First-principles data

When LuScSb (I4/mmm) is calculated with DFT (r2SCAN), the elastic constant C33 is 155.4 GPa, the elastic constant C44 is 40.32 GPa, the Poisson's ratio (Hill average) is 0.263, the longitudinal speed of sound in a polycrystal is 4.158 km/s, the transverse speed of sound in a polycrystal is 2.357 km/s and the elastic Debye temperature is 268.6 K. When Mg4 S1 Se2 Te1 (No. 121) is calculated with DFT (r2SCAN), the elastic constant C33 is 61.57 GPa, the elastic constant C44 is 26.08 GPa, the Poisson's ratio (Hill average) is 0.340, the longitudinal speed of sound in a polycrystal is 4.760 km/s, the transverse speed of sound in a polycrystal is 2.342 km/s and the elastic Debye temperature is 261.3 K. When C1 Rh1 Y1 (No. 131) is calculated with DFT (r2SCAN), the elastic constant C33 is 160.4 GPa, the elastic constant C44 is 41.47 GPa, the Poisson's ratio (Hill average) is 0.318, the longitudinal speed of sound in a polycrystal is 5.732 km/s, the transverse speed of sound in a polycrystal is 2.962 km/s and the elastic Debye temperature is 388.1 K. We ran DFT (LDA) on Al1 In1 Pt2 Ta2 (No. 115) and found that its elastic constant C33 is 276.9 GPa, its elastic constant C44 is 92.98 GPa, its Poisson's ratio (Hill average) is 0.317, its longitudinal speed of sound in a polycrystal is 4.739 km/s, its transverse speed of sound in a polycrystal is 2.455 km/s and its elastic Debye temperature is 309.1 K. We ran DFT (r2SCAN) on La2 P3 Pd4 (No. 119) and found that its elastic constant C33 is 217.2 GPa, its elastic constant C44 is 43.63 GPa, its Poisson's ratio (Hill average) is 0.325, its longitudinal speed of sound in a polycrystal is 5.009 km/s, its transverse speed of sound in a polycrystal is 2.549 km/s and its elastic Debye temperature is 319.2 K. We ran DFT (r2SCAN) on Mn1 P2 W1 (No. 194) (remark: doubtful) and found that its elastic constant C33 is 299.6 GPa, its elastic constant C44 is 176.8 GPa, its Poisson's ratio (Hill average) is 0.196, its longitudinal speed of sound in a polycrystal is 5.914 km/s, its transverse speed of sound in a polycrystal is 3.636 km/s and its elastic Debye temperature is 497.5 K. We ran PBEsol+U+SOC on Al3 Cu1 P2 S2 (No. 115) (on the lattice of CuAl3P2Se2) and found that its elastic constant C33 is 89.99 GPa, its elastic constant C44 is 47.45 GPa, its Poisson's ratio (Hill average) is 0.230, its longitudinal speed of sound in a polycrystal is 6.401 km/s, its transverse speed of sound in a polycrystal is 3.789 km/s and its elastic Debye temperature is 452.8 K. We ran DFT (r2SCAN) on Ru4 Ta3 Zn1 (No. 166) and found that its elastic constant C33 is 417.6 GPa, its elastic constant C44 is 101.0 GPa, its Poisson's ratio (Hill average) is 0.315, its longitudinal speed of sound in a polycrystal is 5.389 km/s, its transverse speed of sound in a polycrystal is 2.801 km/s and its elastic Debye temperature is 377.8 K. When Ga1 N6 Sc4 Y1 (No. 156) (on the lattice of YSc4InN6) is calculated with DFT-PBEsol, the elastic constant C33 is 368.3 GPa, the elastic constant C44 is 80.73 GPa, the Poisson's ratio (Hill average) is 0.267, the longitudinal speed of sound in a polycrystal is 7.685 km/s, the transverse speed of sound in a polycrystal is 4.335 km/s and the elastic Debye temperature is 629.0 K. When Zr6CuP2 (P-62m) is calculated with DFT (r2SCAN), the elastic constant C33 is 200.7 GPa, the elastic constant C44 is 83.38 GPa, the Poisson's ratio (Hill average) is 0.273, the longitudinal speed of sound in a polycrystal is 5.866 km/s, the transverse speed of sound in a polycrystal is 3.279 km/s and the elastic Debye temperature is 407.8 K. We ran DFT-PBEsol on Ge1 In1 Li1 S4 (No. 82) and found that its elastic constant C33 is 38.16 GPa, its Poisson's ratio (Hill average) is 0.297, its longitudinal speed of sound in a polycrystal is 3.671 km/s, its transverse speed of sound in a polycrystal is 1.974 km/s and its elastic Debye temperature is 229.6 K. When Cd1 Co4 In3 (No. 123) is calculated with hybrid DFT (HSE06), the elastic constant C33 is 225.6 GPa, the elastic constant C44 is 93.11 GPa, the Poisson's ratio (Hill average) is 0.270, the longitudinal speed of sound in a polycrystal is 5.043 km/s, the transverse speed of sound in a polycrystal is 2.831 km/s and the elastic Debye temperature is 383.9 K. We ran DFT-PBEsol on Au1 C2 Ge1 Hf4 (No. 187) and found that its elastic constant C33 is 296.5 GPa, its elastic constant C44 is 66.22 GPa, its Poisson's ratio (Hill average) is 0.293, its longitudinal speed of sound in a polycrystal is 4.579 km/s, its transverse speed of sound in a polycrystal is 2.476 km/s and its elastic Debye temperature is 328.1 K. When Hf1 S6 Zr2 (No. 162) (on the lattice of HfTi2S6) is calculated with r2SCAN+D3(BJ), the elastic constant C33 is 79.06 GPa, the elastic constant C44 is 17.31 GPa and the Poisson's ratio (Hill average) is 0.260. When Mn1 Te1 (No. 194) is calculated with DFT (LDA) (remark: not the ground state), the elastic constant C33 is 70.44 GPa, the elastic constant C44 is 43.26 GPa, the Poisson's ratio (Hill average) is 0.239, the longitudinal speed of sound in a polycrystal is 3.622 km/s, the transverse speed of sound in a polycrystal is 2.122 km/s and the elastic Debye temperature is 254.2 K. In experiments on Mn1 Te1 (hexagonal, P63/mmc), the longitudinal speed of sound is 3.42 km/s (82 K, in 40 kOe magnetic field), the transverse speed of sound is 1.73 km/s (321 K, in 40 kOe magnetic field) and the Debye temperature is 160 K. We ran DFT (r2SCAN) on Al2 C1 S1 (No. 122) and found that its elastic constant C33 is 183.6 GPa, its elastic constant C44 is 104.9 GPa, its Poisson's ratio (Hill average) is 0.244, its longitudinal speed of sound in a polycrystal is 9.098 km/s, its transverse speed of sound in a polycrystal is 5.296 km/s and its elastic Debye temperature is 706.6 K.